Relaxed structures from a DFT study of Mg on Zn's site at the Zn core of the 30° Shockley partial in ZnS (F-43m)

They can include metastable forms and reference structures, such as a clean host or a free molecule. Learned potentials proposed many of the starting structures, and made any amorphous part.

The defect in the dipole's cell (MgS288Zn287, charge -2), relaxed in r2SCAN:
576
Lattice="20.4859 -18.6917 0.9476 19.2474 18.6917 -1.1336 0 0 15.2456" pbc="T T T"
Zn 12.671 9.673 -0.457
Zn 25.899 9.768 -0.525
S 25.894 12.08 -0.483
S 21.546 5.838 -0.377
Zn 17.11 6.576 -0.369
Zn 23.731 6.636 -0.438
S 17.102 8.918 -0.397
S 23.709 8.96 -0.444
Zn 19.303 9.706 -0.393
S 12.7 12.022 -0.442
S 19.318 12.042 -0.366
Zn 14.912 12.8 -0.373
Zn 21.521 12.842 -0.396
S 21.558 15.174 -0.326
Zn 17.189 15.938 -0.276
Zn 12.992 0.326 -0.029
Zn 17.557 -2.73 0.081
Zn 24.198 -2.726 0.094
S 15.387 -3.521 0.163
S 28.758 -3.432 0.189
Zn 28.746 -5.807 0.289
S 13.263 -6.657 0.362
Zn 11.035 -2.735 0.391
Zn 8.856 -5.841 0.56
S 8.84 -3.543 0.644
Zn 31.003 -2.761 0.586
S 35.463 -3.55 0.668
Zn 4.52 -2.707 0.751
S 37.784 -0.412 0.784
S 4.591 -0.373 0.858
S 31.189 -0.4 0.892
Zn 2.431 0.412 0.931
Zn 35.608 0.382 0.851
Zn 9.138 0.307 0.963
S 35.752 2.714 1.017
Zn 4.838 3.52 1.099
S 9.326 2.675 1.219
Zn 31.459 3.59 1.165
S 31.438 5.895 1.206
Zn 7.125 6.599 1.249
S 29.243 2.876 1.345
Zn 29.251 0.63 1.374
S 11.562 5.76 1.408
Zn 27.014 6.693 1.355
S 27.004 9.001 1.369
Zn 24.812 12.869 1.437
Zn 11.575 3.373 1.458
Zn 24.878 3.542 1.529
S 18.241 5.819 1.542
S 24.84 5.863 1.463
Zn 13.768 6.54 1.49
Zn 20.435 6.603 1.534
S 13.781 8.895 1.454
S 20.413 8.937 1.511
Zn 15.986 9.68 1.507
Zn 22.609 9.733 1.472
S 16.013 12.023 1.531
S 22.612 12.061 1.502
Zn 18.219 12.816 1.545
S 16.118 2.702 1.597
S 22.715 2.725 1.604
Zn 18.305 3.481 1.621
S 18.273 15.153 1.62
Zn 20.481 15.961 1.591
S 27.292 -0.388 1.73
S 20.697 -0.402 1.794
Zn 16.312 0.369 1.807
Zn 22.86 0.398 1.755
S 14.165 -0.416 1.88
S 23.09 -15.942 2.039
S 18.679 -3.51 1.994
S 25.355 -3.482 2.016
Zn 20.864 -2.729 1.97
Zn 18.705 -15.176 2.082
S 18.766 -12.842 2.142
S 25.379 -12.826 2.118
Zn 20.971 -12.052 2.108
S 20.99 -9.716 2.122
Zn 23.197 -8.937 2.123
S 16.553 -6.622 2.149
S 23.189 -6.597 2.081
Zn 18.741 -5.837 2.086
Zn 25.397 -5.828 2.117
Zn 14.259 -2.734 2.066
Zn 27.573 -2.733 2.069
Zn 14.399 -12.052 2.233
S 27.626 -9.734 2.184
Zn 16.58 -8.944 2.173
S 29.852 -6.61 2.215
S 14.389 -9.737 2.26
Zn 29.841 -8.972 2.273
Zn 12.157 -5.876 2.276
S 12.124 -3.587 2.26
Zn 9.968 -8.941 2.405
S 9.952 -6.635 2.45
Zn 32.075 -5.871 2.4
S 32.115 -3.524 2.491
S 5.583 -3.505 2.643
Zn 34.345 -2.763 2.567
Zn 7.797 -2.696 2.571
S 34.487 -0.422 2.734
Zn 38.883 0.392 2.697
S 1.325 -0.391 2.826
S 7.838 -0.388 2.751
Zn 5.71 0.409 2.768
Zn 32.323 0.398 2.875
Zn 34.672 3.508 2.934
S 5.934 2.748 3.006
S 32.476 2.73 3.047
Zn 8.204 3.439 3.111
Zn 30.334 6.659 3.135
S 8.222 5.81 3.163
S 28.121 5.937 3.241
S 10.456 8.918 3.246
Zn 28.112 3.633 3.28
Zn 10.448 6.55 3.297
Zn 12.669 9.679 3.35
Zn 25.903 9.76 3.292
S 25.895 12.074 3.331
S 12.764 2.665 3.405
S 25.979 2.748 3.418
S 14.912 5.795 3.405
S 21.552 5.831 3.439
Zn 17.111 6.575 3.443
Zn 23.741 6.626 3.386
S 17.103 8.917 3.414
S 23.712 8.953 3.371
Zn 19.303 9.706 3.419
S 12.696 12.028 3.356
S 19.318 12.042 3.445
Zn 14.908 12.804 3.434
Zn 21.521 12.842 3.416
S 19.44 2.714 3.539
Zn 14.955 3.447 3.483
Zn 21.623 3.499 3.521
S 21.559 15.174 3.485
Zn 17.175 15.939 3.529
Zn 26.099 0.429 3.591
S 10.934 -0.545 3.702
S 17.439 -0.403 3.727
S 23.948 -0.401 3.662
Zn 19.607 0.384 3.702
Zn 12.993 0.325 3.783
Zn 21.997 -15.167 3.948
S 21.995 -3.505 3.884
Zn 17.555 -2.73 3.894
Zn 24.196 -2.724 3.905
S 19.785 -15.963 3.98
S 22.066 -12.828 4.01
Zn 24.282 -12.053 4.023
S 24.306 -9.709 4.031
Zn 19.879 -8.945 4.028
S 19.859 -6.614 3.993
S 26.529 -6.593 4.031
Zn 22.057 -5.836 3.981
S 15.386 -3.522 3.976
S 28.759 -3.445 4
S 15.476 -12.855 4.126
Zn 17.672 -12.061 4.055
S 17.681 -9.731 4.073
Zn 26.524 -8.944 4.081
Zn 15.437 -5.84 4.058
Zn 28.744 -5.803 4.104
Zn 13.281 -8.967 4.178
S 13.263 -6.659 4.174
Zn 11.036 -2.736 4.203
S 11.075 -9.718 4.296
Zn 8.856 -5.843 4.373
Zn 30.994 -2.683 4.386
S 8.84 -3.544 4.456
S 35.447 -3.547 4.464
Zn 4.52 -2.707 4.563
S 37.778 -0.413 4.59
S 4.588 -0.373 4.668
S 31.109 -0.373 4.683
Zn 2.426 0.411 4.739
Zn 35.594 0.373 4.656
Zn 9.139 0.306 4.775
S 35.744 2.708 4.825
Zn 4.836 3.519 4.911
S 9.326 2.674 5.031
Zn 31.39 3.55 4.975
S 31.438 5.875 5.016
S 29.206 2.858 5.112
Zn 7.124 6.599 5.061
S 11.562 5.758 5.219
Zn 27.028 6.673 5.177
S 27.008 8.988 5.185
Zn 24.812 12.867 5.248
Zn 11.575 3.372 5.269
S 24.853 5.844 5.281
Zn 13.768 6.538 5.298
Zn 20.437 6.602 5.345
S 13.781 8.892 5.258
S 20.413 8.936 5.323
Zn 15.984 9.681 5.316
Zn 22.61 9.732 5.283
S 16.012 12.024 5.337
S 22.611 12.06 5.314
S 27.154 -0.435 5.436
S 16.12 2.703 5.409
S 22.742 2.718 5.428
Zn 18.307 3.481 5.433
Zn 24.923 3.511 5.365
S 18.242 5.819 5.354
Zn 18.217 12.817 5.353
S 18.27 15.154 5.423
Zn 20.477 15.961 5.399
S 20.723 -0.398 5.619
Zn 16.314 0.369 5.62
Zn 22.904 0.387 5.596
S 14.167 -0.416 5.693
S 23.089 -15.943 5.849
S 18.68 -3.51 5.806
S 25.331 -3.511 5.822
Zn 20.865 -2.728 5.777
Zn 27.54 -2.7 5.84
Zn 18.693 -15.181 5.892
S 25.378 -12.827 5.93
Zn 20.966 -12.058 5.919
S 20.985 -9.722 5.933
Zn 23.191 -8.946 5.934
S 23.178 -6.61 5.892
Zn 18.741 -5.837 5.897
Zn 25.386 -5.841 5.926
Zn 14.259 -2.734 5.878
Zn 29.21 0.606 5.872
S 18.763 -12.847 5.952
Zn 14.388 -12.063 6.045
S 27.625 -9.735 5.996
Zn 16.577 -8.947 5.985
S 16.553 -6.625 5.96
S 29.85 -6.608 6.03
S 14.388 -9.744 6.072
Zn 29.839 -8.968 6.086
Zn 12.157 -5.877 6.087
S 12.124 -3.588 6.073
Zn 9.967 -8.944 6.217
Zn 32.074 -5.869 6.201
S 9.952 -6.636 6.261
S 32.12 -3.53 6.268
Zn 34.343 -2.751 6.371
Zn 7.797 -2.696 6.382
S 5.582 -3.506 6.455
S 34.483 -0.417 6.54
Zn 38.879 0.391 6.502
S 1.323 -0.391 6.635
S 7.837 -0.389 6.562
Zn 32.259 0.343 6.639
Zn 5.708 0.407 6.578
Zn 34.644 3.491 6.738
S 5.933 2.747 6.817
S 32.459 2.699 6.849
Zn 8.203 3.437 6.922
Zn 30.337 6.657 6.934
S 8.221 5.807 6.974
Zn 28.203 3.595 7.086
S 28.135 5.92 7.067
Zn 10.447 6.547 7.107
S 10.455 8.913 7.056
Zn 25.905 9.759 7.1
S 25.895 12.073 7.142
S 12.764 2.665 7.217
S 26.041 2.719 7.249
S 14.91 5.798 7.217
S 21.555 5.831 7.25
Zn 23.746 6.623 7.19
S 17.1 8.919 7.225
S 23.714 8.951 7.181
Zn 12.671 9.667 7.155
Zn 19.301 9.708 7.229
S 12.701 12.011 7.153
Zn 14.907 12.803 7.241
Zn 21.518 12.843 7.226
S 19.443 2.715 7.35
Zn 14.955 3.449 7.294
Zn 21.628 3.498 7.326
Zn 17.11 6.577 7.253
S 19.315 12.044 7.256
S 21.555 15.174 7.296
Zn 17.181 15.94 7.335
Zn 26.238 0.369 7.428
S 10.933 -0.544 7.512
S 17.443 -0.402 7.54
S 24.023 -0.392 7.511
Zn 19.611 0.384 7.512
Zn 12.993 0.325 7.594
S 21.992 -3.503 7.694
Zn 17.559 -2.729 7.705
Zn 24.188 -2.717 7.698
S 19.784 -15.964 7.787
Zn 21.995 -15.168 7.758
S 22.066 -12.829 7.821
Zn 24.282 -12.053 7.835
S 24.307 -9.708 7.843
Zn 19.877 -8.946 7.839
S 19.859 -6.614 7.804
S 26.531 -6.589 7.841
Zn 22.056 -5.835 7.789
S 15.389 -3.521 7.787
S 28.759 -3.414 7.796
S 15.474 -12.866 7.935
Zn 17.667 -12.067 7.865
S 17.68 -9.735 7.884
Zn 26.525 -8.94 7.893
Zn 15.438 -5.839 7.869
Zn 28.741 -5.775 7.908
Zn 13.283 -8.967 7.986
S 13.264 -6.659 7.985
Zn 11.036 -2.736 8.014
S 11.078 -9.719 8.107
Zn 8.856 -5.843 8.184
Zn 31.024 -2.74 8.181
Zn 29.301 0.602 8.198
S 8.84 -3.544 8.267
S 35.457 -3.548 8.263
Zn 4.517 -2.707 8.373
S 37.782 -0.412 8.401
S 4.586 -0.374 8.479
Zn 2.424 0.411 8.548
Zn 35.594 0.369 8.452
S 31.355 -0.469 8.638
Zn 9.138 0.306 8.586
S 35.746 2.706 8.629
Zn 4.835 3.518 8.721
S 9.326 2.674 8.842
Zn 31.424 3.567 8.764
S 31.45 5.887 8.823
Zn 7.123 6.596 8.872
S 29.261 2.848 9.01
S 11.561 5.759 9.031
Zn 27.029 6.678 8.973
S 27.009 8.992 8.996
Zn 11.574 3.372 9.08
Zn 24.927 3.511 9.131
S 24.855 5.845 9.09
Zn 13.767 6.541 9.111
S 13.778 8.896 9.074
S 20.412 8.938 9.132
Zn 15.982 9.683 9.127
Zn 22.61 9.732 9.09
S 16.008 12.027 9.15
S 22.61 12.06 9.123
Zn 24.812 12.867 9.057
S 16.119 2.705 9.219
S 22.745 2.721 9.236
Zn 18.306 3.483 9.24
S 18.241 5.821 9.164
Zn 20.436 6.604 9.151
Zn 18.214 12.818 9.165
S 18.266 15.156 9.237
Zn 20.476 15.962 9.211
S 20.729 -0.396 9.431
S 27.393 -0.344 9.384
Zn 16.314 0.371 9.429
Zn 22.906 0.39 9.39
S 14.167 -0.415 9.503
S 18.685 -3.507 9.619
S 25.337 -3.484 9.619
Zn 20.871 -2.726 9.589
Zn 27.532 -2.653 9.625
S 23.087 -15.943 9.659
Zn 18.695 -15.181 9.698
S 25.377 -12.828 9.741
Zn 20.968 -12.055 9.729
S 20.988 -9.718 9.743
Zn 23.194 -8.939 9.743
S 23.184 -6.6 9.701
Zn 18.744 -5.834 9.708
Zn 25.392 -5.822 9.727
Zn 14.26 -2.733 9.689
S 18.765 -12.846 9.762
Zn 14.399 -12.055 9.849
S 27.622 -9.738 9.808
Zn 16.582 -8.943 9.795
S 16.556 -6.621 9.772
S 29.848 -6.613 9.832
S 14.393 -9.738 9.882
Zn 29.836 -8.973 9.892
Zn 12.158 -5.876 9.897
S 12.125 -3.587 9.883
Zn 9.969 -8.943 10.024
Zn 32.088 -5.918 10.007
S 9.953 -6.636 10.072
S 32.165 -3.594 10.052
Zn 34.365 -2.772 10.177
Zn 7.795 -2.696 10.193
S 5.581 -3.506 10.265
Zn 38.88 0.391 10.314
S 1.325 -0.39 10.447
S 7.835 -0.388 10.373
S 34.561 -0.434 10.393
Zn 5.707 0.408 10.389
Zn 32.417 0.428 10.466
Zn 34.698 3.518 10.549
S 5.932 2.748 10.628
S 32.505 2.748 10.662
Zn 8.203 3.438 10.733
Zn 30.342 6.662 10.732
S 8.221 5.809 10.786
Zn 28.144 3.631 10.852
S 28.132 5.937 10.882
Zn 10.447 6.549 10.919
S 10.455 8.917 10.867
Zn 25.903 9.761 10.909
S 12.763 2.665 11.027
S 14.909 5.799 11.028
Zn 23.742 6.626 10.992
S 17.099 8.92 11.035
S 23.712 8.953 10.99
Zn 12.671 9.669 10.977
Zn 19.301 9.709 11.038
S 12.699 12.017 10.988
S 25.895 12.074 10.952
Zn 21.518 12.844 11.036
S 26.013 2.749 11.066
Zn 14.953 3.45 11.103
Zn 21.624 3.503 11.126
S 21.553 5.834 11.059
Zn 17.108 6.579 11.062
S 19.314 12.045 11.066
Zn 14.909 12.799 11.06
S 21.555 15.175 11.106
Zn 26.184 0.421 11.19
S 19.441 2.717 11.158
Zn 17.183 15.935 11.154
S 10.931 -0.544 11.322
S 17.443 -0.401 11.349
S 24.023 -0.391 11.318
Zn 19.61 0.387 11.319
Zn 12.99 0.325 11.403
S 22.005 -3.497 11.508
Zn 17.56 -2.728 11.516
Zn 24.205 -2.721 11.508
S 19.783 -15.963 11.598
Zn 21.995 -15.168 11.568
S 22.064 -12.829 11.632
Zn 24.28 -12.055 11.646
S 19.865 -6.608 11.616
Zn 22.062 -5.83 11.6
S 15.39 -3.519 11.599
S 28.664 -3.459 11.588
S 15.487 -12.847 11.748
Zn 17.681 -12.055 11.675
S 17.687 -9.726 11.696
S 24.301 -9.711 11.654
Zn 26.518 -8.951 11.703
Zn 19.884 -8.94 11.65
S 26.513 -6.6 11.651
Zn 15.439 -5.837 11.679
Zn 28.721 -5.819 11.71
Zn 13.284 -8.964 11.795
S 13.265 -6.656 11.796
Zn 11.035 -2.735 11.825
S 11.079 -9.716 11.917
Zn 8.856 -5.842 11.994
Mg 30.974 -2.752 11.986
S 35.455 -3.551 12.093
S 8.839 -3.543 12.078
Zn 4.517 -2.706 12.184
S 37.809 -0.416 12.228
S 4.587 -0.373 12.29
Zn 35.64 0.382 12.295
S 31.221 -0.331 12.361
Zn 9.137 0.307 12.397
Zn 2.426 0.412 12.36
S 35.761 2.716 12.452
Zn 4.836 3.519 12.533
Zn 31.47 3.591 12.57
S 31.444 5.897 12.634
Zn 29.244 0.659 12.704
S 9.326 2.675 12.653
Zn 7.125 6.6 12.684
S 29.249 2.899 12.786
S 11.562 5.759 12.842
Zn 27.02 6.687 12.789
S 27.007 8.997 12.809
Zn 11.574 3.372 12.892
Zn 24.895 3.535 12.95
S 24.847 5.859 12.903
Zn 13.768 6.539 12.924
S 13.78 8.894 12.89
S 20.411 8.94 12.942
Zn 15.985 9.68 12.941
Zn 22.608 9.735 12.899
S 22.61 12.063 12.934
Zn 24.811 12.87 12.867
S 16.116 2.705 13.029
S 22.73 2.724 13.046
Zn 18.301 3.485 13.048
S 18.239 5.822 12.974
Zn 20.432 6.607 12.96
S 16.012 12.024 12.965
Zn 18.218 12.816 12.979
Zn 20.48 15.96 13.024
S 18.271 15.153 13.053
S 20.727 -0.396 13.238
S 27.315 -0.378 13.184
Zn 16.308 0.371 13.236
Zn 22.898 0.397 13.199
S 14.162 -0.415 13.313
S 18.687 -3.506 13.429
Zn 20.872 -2.725 13.401
S 23.088 -15.942 13.47
Zn 18.712 -15.174 13.515
Zn 20.973 -12.051 13.542
S 23.186 -6.597 13.515
Zn 18.745 -5.833 13.519
Zn 25.394 -5.829 13.546
S 25.342 -3.482 13.45
Zn 14.259 -2.733 13.5
Zn 27.552 -2.731 13.481
S 18.77 -12.841 13.576
S 25.378 -12.826 13.553
S 20.99 -9.715 13.556
S 27.625 -9.732 13.619
Zn 16.583 -8.941 13.606
Zn 23.196 -8.937 13.556
S 16.557 -6.619 13.583
S 29.852 -6.602 13.644
Zn 14.404 -12.049 13.66
S 14.392 -9.735 13.694
Zn 29.841 -8.968 13.705
Zn 12.157 -5.875 13.708
S 12.124 -3.586 13.694
Zn 9.969 -8.941 13.834
Zn 32.087 -5.888 13.841
S 9.953 -6.635 13.884
S 32.162 -3.542 13.964
Zn 34.377 -2.768 14.014
Zn 7.796 -2.695 14.004
S 5.581 -3.504 14.076
Zn 38.897 0.395 14.139
S 7.837 -0.388 14.185
S 34.5 -0.419 14.181
Zn 5.708 0.409 14.2
S 1.335 -0.392 14.264
Zn 32.362 0.447 14.278
S 5.933 2.748 14.439
Zn 34.697 3.521 14.366
S 32.488 2.757 14.48
Zn 8.203 3.439 14.545
S 8.222 5.809 14.597
Zn 30.343 6.667 14.555
Zn 28.117 3.633 14.701
S 28.132 5.929 14.688
Zn 10.448 6.549 14.73
S 10.456 8.918 14.678
S 12.764 2.666 14.84
S 14.911 5.797 14.841
S 25.995 2.752 14.871
Zn 14.955 3.448 14.917
Zn 21.608 3.508 14.939
S 19.43 2.716 14.966
S 10.932 -0.544 15.135
S 24.01 -0.393 15.123
Zn 19.594 0.387 15.122
Zn 26.155 0.44 15.056
S 17.432 -0.404 15.156
S 22.001 -3.497 15.322
S 19.791 -15.96 15.416
Zn 22.002 -15.165 15.383
S 22.069 -12.825 15.445
S 19.864 -6.609 15.428
Zn 22.061 -5.832 15.415
Zn 17.679 -12.055 15.488
Zn 24.284 -12.05 15.458
S 17.685 -9.726 15.508
S 24.308 -9.704 15.466
Zn 19.883 -8.941 15.463
Zn 26.525 -8.94 15.516
S 26.53 -6.585 15.465
Zn 15.438 -5.838 15.491
S 15.481 -12.846 15.56
Zn 13.283 -8.964 15.609
S 11.076 -9.715 15.729
